Simulation summary

Formula, Space group, System, Theory, Result
ordered Ga0.25Al0.75P0.75As0.25, "P3m1, #156", -, mBEEF, volume 21 Å³ per atom
C6H7IO3, "P1, #1", -, HSE06+D3, density 2.239 g/cm³; mean distance to the nearest neighbour 1.209 Å; lattice constant a 5.796 Å; lattice constant c 6.197 Å; mean distance from the I site to its first shell of neighbours 2.126 Å
C10H4Cl4N2O2, "C2/c, #15", at 4.5 GPa, HSE06+D3(BJ), calculated band gap 3.3 eV
PdHgIn4, "Imma, #74", -, DFT-PBEsol, volume 24 Å³ per atom
Sr2Mg2SiGa, "P21/m, #11", -, PET-OMAD-S (machine-learned potential), bulk modulus 35 GPa
scheelite-type calcium molybdate, "I41/a, #88", +4.5% shear strain between [110] and [001], vdW-DF2, hole mass (harmonic mean over directions) 2.369 m_e; energy relative to the unstrained cell 2.996 meV/atom; shear stress 1.524 GPa
NbAlRu, "Pmma, #51", -, DFT-PBEsol, volume 15 Å³ per atom
MnZr3O8, R-3m, -, rev-vdW-DF2, magnetic moment 0.2 μB per atom
Ba2NiO3F, "P4/nmm, #129", -, r2SCAN+rVV10, formation energy -2.6 eV per atom
Hf2Ge, I4/mcm, -3% uniaxial strain along [110], DFT-HSE06, volume 19 Å³ per atom
WMo2Se6, "P-6m2, #187", -, DFT-r2SCAN, electron effective mass 0.57 electron masses
VSnTaS6, Cm, -, rev-vdW-DF2, formation energy -0.9 eV per atom